Simulation summary

We ran r2SCAN+D3(BJ) on substitutional vanadium on the Zr site (next to 6 S) in Zr3S4Se2 (No. 164) (8.33% V) and found that its cell length a is 3.682 Å, its doped-site bond distance d_avg, averaged over the 6 nearest neighbours is 2.449 Å and its lattice volume change on a per-atom basis is -1.804 %.

We ran MS-PBEl on neutral antisite S on the Se sublattice (next to 3 Mo) in NbMo3S4Se4 (No. 187) (36-atom cell) and found that its mean density of states in a window of roughly ±0.4 eV centred on E_F is 0.218 states/eV per atom.

When substitutional Cu on the Zn site (next to 1 S and 3 Se) in MgZnSSe (No. 8) (1 in 8) is calculated with PBEsol+SOC (remark: doubtful: the moment doesn't fit the electron count, so bands are partly filled on this k-mesh), the total magnetic moment per cell is 0.709 μB, the largest local magnetic moment (spin contribution) is 0.223 μB and the largest magnitude of the atomic orbital moment μ_L is 0.006 μB.

We ran AM05 on SrMn2SiGe (No. 63) and found that its formation enthalpy is -0.3 eV/atom.

When Sr2WO5 (No. 5) is calculated with mBEEF (remark: doubtful), the average electron effective mass is 6.16 m_e.

When substitutional Cd on the Pb site (8-fold site) in Th5Pb4 (No. 193) (1 in 16) is calculated with r2SCAN, the substitution energy E_sub is 0.8 eV.

When Mn2CoS6 (No. 12) is calculated with r2SCAN+rVV10, the D_calc is 3.819 g/cc, the nearest-neighbor distance averaged over all atoms is 2.281 Å, the cell length a is 14.63 Å, the unit cell dimension b is 3.317 Å, the unit-cell parameter c is 6.710 Å and the lattice angle β of the conventional cell is 105.3 degrees.

When a (100)-oriented TiPt3 surface (No. 139) (3.9 Å film) is calculated with HISS (remark: doubtful: it includes the strain energy of another functional's geometry), the γ_surf is 2.4 J/m^2.

When a (100)-oriented Ti2Ni2CuAl5 surface (No. 127) (13.0 Å film) is calculated with MACE-MPA-0 (machine-learned potential), the γ_surf is 1.8 J/m^2.

We ran rVV10 on a sheet of TaNi2Te2 (Pnma) (1 layer) and found that its formation enthalpy is -0.2 eV/atom.

We ran EV93 on a (110)-oriented VMn2Zn surface (No. 123) (4.1 Å film) (remark: doubtful) and found that its magnetic moment per atom is 0.9 μ_B/atom.

We ran HISS on substitutional Pt on the Ga site in Sc2AgGa (No. 225) (1 in 8) and found that its mean density of states in a window of roughly ±0.4 eV centred on E_F is 0.403 states/eV per atom.